Formula & Symmetry & Case & Method & Remark & γ_surf [J m⁻²] \\
\hline
LiO(001) surface & Pnma, no. 62 & 12.3 Å thick & r²SCAN & - & 1.0 \\
LaSbO4(001) surface & C2/c, no. 15 & 6.1 Å thick & r²SCAN & - & 1.1 \\
Sc4FeBi & C2/c & (001) surface, 5.2 Å film & PBEsol & - & 1.3 \\
AcTlSe2(11-20) surface & R-3m, no. 166 & 6.8 Å thick & sX-LDA & doubtful: it includes the strain energy of another functional's geometry & 0.8 \\
V5Al3 & I4/mmm & (100) surface, 5.5 Å film & r2SCAN+D3(BJ)-ATM & - & 2.4 \\
Ti6Al2C(111) surface & Fm-3m, no. 225 & 9.4 Å thick & LDA & doubtful: it includes the strain energy of another functional's geometry & 2.2 \\
Zn6S5Te & C2 & (100) surface, 5.8 Å film & r²SCAN & - & 0.6 \\
La5SnTe4(110) surface & I4/m, no. 87 & 14.4 Å thick & r2SCAN+SOC & doubtful: it includes the strain energy of another functional's geometry & 0.6 \\
MgCdS2(100) surface & P-4m2, no. 115 & 14.2 Å thick & PBEsol & - & 0.5 \\
RbKAuAs & Ama2 & (110) surface, 7.3 Å film & PBEsol & - & 0.5 \\
HfTaB4(11-20) surface & P6/mmm, no. 191 & 6.2 Å thick & rMS-RPBEl & doubtful: it includes the strain energy of another functional's geometry & 3.0 \\
Pb5Se4Te(110) surface & I4/mmm, no. 139 & 12.4 Å thick & BEEF-vdW & doubtful: it includes the strain energy of another functional's geometry & 0.2 \\
Th2Ge(101) surface & I4/mcm, no. 140 & 4.6 Å thick & PBEsol & - & 1.4 \\
BaTiH4 & R-3m & (11-20) surface, 8.6 Å film & PET-OMat-S (machine-learned potential) & - & -0.1 \\
Sr2CuGe2(010) surface & C2/m, no. 12 & 8.7 Å thick & vdW-DF3-opt2 & doubtful: it includes the strain energy of another functional's geometry & 0.9 \\
CoPt2Ge4(110) surface & C2/m, no. 12 & 9.5 Å thick & HSE06 & doubtful: it includes the strain energy of another functional's geometry & 1.2 \\
SiN2 & Pa-3 & (001) surface, 4.4 Å film & non-SCC DFTB (tight binding) & - & -0.2 \\
FeCo3Ge(001) surface & Cmcm, no. 63 & 5.9 Å thick & HSE06 & doubtful: it includes the strain energy of another functional's geometry & 1.9 \\
Fe2Pd6Ag & C2/m & (100) surface, 8.1 Å film & PET-OMat-S (machine-learned potential) & - & 1.6 \\
HfTiSi(100) surface & P4/nmm, no. 129 & 11.2 Å thick & r²SCAN & - & 2.4 \\
Sc2HfIn & P4/mmm & (110) surface, 4.6 Å film & HSE06 & doubtful: it includes the strain energy of another functional's geometry & 1.2 \\
Ni4AgS8(001) surface & F-43m, no. 216 & 4.8 Å thick & r²SCAN & - & 0.3 \\
NbWO4(110) surface & I4_1md, no. 109 & 4.9 Å thick & HISS & doubtful: it includes the strain energy of another functional's geometry & 1.5 \\
La2TaN3O & Immm & (100) surface, 4.0 Å film & PBEsol & - & 1.0 \\
La2Sb(101) surface & P4/nmm, no. 129 & 8.2 Å thick & r2SCAN+SOC & doubtful: it includes the strain energy of another functional's geometry & 1.0 \\
Ti2Ta(10-11) surface & P6/mmm, no. 191 & 4.5 Å thick & PBEsol & doubtful: the cells may differ in a second way, such as a distortion that only some of them made, so their differences needn't come from the stated change & 2.1 \\
Hf3WC4(010) surface & C2/m, no. 12 & 8.0 Å thick & HISS & doubtful: it includes the strain energy of another functional's geometry & 3.5 \\
alpha-Li2IrO3(010) surface & C2/m, no. 12 & 12.6 Å thick & LDA & doubtful: it includes the strain energy of another functional's geometry & 3.3 \\
Hf5Ru4Co(110) surface & P4/mmm, no. 123 & 6.8 Å thick & HSE06 & doubtful: it includes the strain energy of another functional's geometry & 2.5 \\
In2AlNP2(010) surface & Imm2, no. 44 & 9.8 Å thick & HSEsol & doubtful: it includes the strain energy of another functional's geometry & 0.9 \\
Ru4Pt(10-10) surface & P6_3/mmc, no. 194 & 7.0 Å thick & r2SCAN+rVV10+SOC & doubtful: it includes the strain energy of another functional's geometry & 3.2 \\
NiAs-type IrSn(010) surface & - & 10.3 Å thick & r²SCAN & - & 1.3 \\